DFT results

1. amorphous oxide with a metal composition of In:Ga:Zn = 1:1:4, O atom (of those within 4 Å) whose 1s level changes most at an O vacancy (charge +2): r²SCAN with a full core hole (remark: such values missed their lab check; a learned potential made the glass; some sites include a lasting rearrangement of the glass) centroid of the O K-edge X-ray absorption spectrum between 528 and 548 eV, broadened by 1 eV, aligned to the experimental peak of ZnO and averaged over the 5 sites where O is coordinated by 1 In, 1 Ga and 1 Zn 538.47 eV, normalized first moment of the O K-edge absorption spectrum over 528–548 eV (1 eV broadening, calibrated to the measured ZnO peak, 4-site average for O bound to 4 Zn) 538.54 eV, O K-edge onset shift relative to the same atom without the defect, averaged over 24 sites -0.12 eV, displacement of the oxygen K-edge absorption threshold energy from the same atom's defect-free value, minimum over 24 sites -0.99 eV, change in onset energy of an atom's O K-edge absorption on introducing the defect, highest of 24 sites 0.67 eV, site-to-site variation in the shift of the oxygen K-edge onset (1σ, 24 sites) 0.46 eV
2. titanium-doped 3C-SiC (F-43m) with [Ti_Si] = 7.6×10²⁰ cm⁻³ (1.56% of that sublattice), periodic array of neutral dopants, at the undoped r2SCAN lattice, no spin-orbit coupling: LAK on r²SCAN geometries (remark: not checked against measurements) mean energy of the Ti d level in the conduction band relative to the VBM 3.37 eV, onset of the Ti d band within the conduction band, measured from the valence band top 2.84 eV, top of the Ti d states in the conduction band, measured from the valence band maximum 4.51 eV, Ti d-level filling in the conduction band 0.0 %, Ti-projected weight of the Ti d resonance in the conduction band 55 %
3. defect complex of W_Zn and H near the interface of amorphous Al2O3 on amorphous InGaZn4O7, 0.0 Å into the amorphous Al2O3 from interface 1: hybrid DFT (HSE06) (remark: one site in one model; the passivant doesn't stay bonded at the defect; its depth differs with its charge; not checked against measurements) energy to release H to an interstitial site 6.9 Å into amorphous InGaZn4O7, Fermi level at the VBM of amorphous InGaZn4O7 -0.89 eV, E_b(H) referenced to H interstitial 6.9 Å inside a-InGaZn4O7, bound > 0, E_F = midgap of a-InGaZn4O7 -0.89 eV, E_B, positive when bound, relative to interstitial H 6.9 Å deep in amorphous InGaZn4O7, E_F = E_CBM of amorphous InGaZn4O7 -0.53 eV
4. HfSiO4 [I41/amd], F on O's site next to Y on Hf's site, in its lowest form at each charge: hybrid DFT (HSE06) (remark: the supercell may bias an open shell's anisotropy; a charge isn't stable at this strain; not checked against measurements) formation enthalpy change of the defect in charge state +1 with -2% equibiaxial strain in the (001) plane, Fermi energy at the valence-band edge 401 meV
5. bimolecular gas-phase exchange GaH(C2H5)2 + SiH4 → GaH2(C2H5) + SiH3CH2CH3: transition-state theory with Eckart tunneling on r²SCAN-D4//ωB97X-D3(BJ) (remark: not checked against measurements) base-10 logarithm of the limiting high-pressure rate constant k_∞ in cm³ molecule⁻¹ s⁻¹ at 100 °C -28.2, base-10 logarithm of the limiting high-pressure rate constant k_∞ in cm³ molecule⁻¹ s⁻¹ at 200 °C -25.2, base-10 logarithm of the limiting high-pressure rate constant k_∞ in cm³ molecule⁻¹ s⁻¹ at 300 °C -23.2, base-10 logarithm of the limiting high-pressure rate constant k_∞ in cm³ molecule⁻¹ s⁻¹ at 400 °C -21.8
6. O vacancy–N complex near the amorphous Al2O3/bixbyite In2O3(001) interface, 7.3 Å into the bixbyite In2O3 from interface 1: hybrid DFT (HSE06) (remark: one site in one model; the defect moves or rebonds away from this site) total spin moment in charge state +5 0.00 μB, shortest interatomic distance from the N atom to a bonded neighbour, O, charge state +5 1.227 Å, IAO charge of the N atom, charge state +5 0.37 e
7. nitrogen vacancy near the interface of silicon (001) with Si3N4, 0.5 Å into the Si from interface 2, at a site bonded to 3 Si: HISS (remark: one site in one model; the carrier is trapped on other atoms nearby; its rebonding leaves an atom further out short of a bond; the same calculation in HSE06 missed its lab check) E(+1/0) − E_V, with E_V of Si 0.11 eV
8. amorphous oxide with a metal composition of In:Ga:Zn = 4:1:1, O atom (of a hydroxyl; neighbours In at 2.23 Å (which has 5 O), In at 2.24 Å (6 O), In at 2.27 Å (6 O); H at 0.987 Å; 0.99 Å from the defect) at two interstitial H from a split H2 (charge 0; as one H on metal and a hydroxyl; the metals nearest to either H are In at 1.8 Å, In at 2.6 Å, In at 2.6 Å, In at 2.6 Å and In at 2.7 Å): DFT (r2SCAN) (remark: not checked against measurements; a learned potential made the glass; with the core hole its sign may differ) initial-state O 1s core-level binding energy shift relative to the O average in the defect-free film 1.29 eV, initial-state O 1s core-level binding energy shift relative to the same atom in the defect-free structure 1.65 eV